First-principles data

Crystal & Symmetry & Case & Functional & Remark & Result & experiment \\
\hline
Au3Cu5O4 & C2 & - & GGA-PBEsol & - & volume per atom 14 Å3/atom & - \\
trigonal titanium tin selenide (TiSnSe) & P3m1 & - & MACE-MPA-0 (machine-learned potential) & - & volume per atom 22 Å3/atom & - \\
B5AlN6 & R3 & +2% uniaxial strain along [0001] & GFN1-xTB (tight binding) & - & strain energy 5.194 meV per atom; σ (uniaxial, tension positive) 12.05 GPa & - \\
InGaAsSb & R3m & +1.2% biaxial strain in the (0001) plane & PBE+D3(BJ) & - & electronic density of states near the Fermi level (within about 0.2 eV) 0.107 states/eV per atom; strain energy 2.356 meV per atom; mean biaxial stress (tension positive) 1.094 GPa & - \\
VPtSi & F-43m & - & DFT-LDA & - & electronic density of states near the Fermi level (within about 0.2 eV) 0.863 states/eV per atom; mean carrier speed at the Fermi energy 1.746 10⁵ m/s; spin polarization near the Fermi level 86.31 %; maximum site-projected spin moment 0.909 μB & - \\
tetragonal LuIn2Al intermetallic & P4/mmm & - & GGA-PBEsol & doubtful: the k-mesh, or the interpolation on it, may be too coarse & electronic density of states near the Fermi level (within about 0.2 eV) 0.459 states/eV per atom; mean carrier speed at the Fermi energy 6.454 10⁵ m/s & - \\
Ge3C & P-6m2 & - & GGA-PBE & - & bulk modulus B_0 75 GPa & - \\
trigonal AsBiMnV & P3m1 & - & WC & - & magnetic moment 0.9 μB/atom & - \\
K2OsBr6 & Fm-3m & - & GGA-PBEsol & - & ΔH_f -1.0 eV per atom & - \\
rhombohedral lithium bismuthate & R-3c & - & DFT-LDA & - & calculated bandgap 0.7 eV & LiBiO3 (Pccn): band gap 1.63 eV \\
rhombohedral ordered InSe0.5S0.5 & R3m & +1.5% biaxial strain in the (0001) plane & PBE+D3(BJ) & - & volume per atom 28 Å3/atom & - \\
orthorhombic sodium lanthanum lead oxide (NaLaPb2O6) & Amm2 & - & GGA-PBE & doubtful: it includes the strain energy of another functional's geometry & ΔH_f -1.5 eV per atom & - \\
monoclinic hafnium tin oxide (HfSnO4) & P2_1/c & +1% uniaxial strain along [001] & SevenNet-l3i5 (machine-learned potential) & - & strain energy 0.630 meV per atom; σ (uniaxial, tension positive) 1.603 GPa & - \\
Y2ScInN4 & C2/m & -2.4% uniaxial strain along [001] & GGA-PBEsol & - & volume per atom 13 Å3/atom & - \\
rhombohedral zirconium nitride (Zr3N2) & R3m & - & PET-OMat-S (machine-learned potential) & - & bulk modulus B_0 165 GPa & - \\
tetragonal strontium zirconium hafnium oxide (Sr3Zr2HfO9) & P4/mmm & - & HSE06@PBE & - & calculated bandgap 5.3 eV & - \\
antiperovskite OSnSr3 & Pm-3m & -1% uniaxial strain along [110] & PBE+D3(BJ) & - & strain energy 0.784 meV per atom; σ (uniaxial, tension positive) -0.950 GPa & - \\
tetragonal ordered PbHf0.5Zr0.5O3 & P4/mmm & at 5 GPa & MACE-MPA-0 (machine-learned potential) & - & volume per atom 14 Å3/atom & - \\
rhombohedral ordered CoGe0.25Si0.75 & R3 & -1.5% biaxial strain in the (0001) plane & r²SCAN & - & volume per atom 11 Å3/atom & - \\
orthorhombic titanium vanadium oxide (TiVO4) & Cmmm & +0.5% uniaxial strain along [001] & GGA-PBEsol & - & longest V–neighbour distance in the first coordination sphere 1.932 angstrom; ⟨ε_⊥⟩ -0.160 % & - \\
orthorhombic magnesium cadmium zinc oxide (MgCdZnO3) & Imm2 & - & GGA-PBE & - & minimum optical phonon frequency ω_min at the Γ point (imaginary modes negative) 81.34 1/cm & - \\
Ge2NF & Aem2 & at 4.5 GPa & PBE0@PBE & - & calculated minimum direct band gap 1.964 eV & - \\
trigonal C3GeSn4 & P3m1 & - & DFT-LDA & - & volume per atom 18 Å3/atom & - \\
trigonal ordered WS1.75Se0.25 & P3m1 & +1% biaxial strain in the (0001) plane & GFN1-xTB (tight binding) & - & hole conductivity effective mass (directional harmonic mean) 0.714 mₑ; strain energy 2.471 meV per atom; mean biaxial stress (tension positive) 2.267 GPa & - \\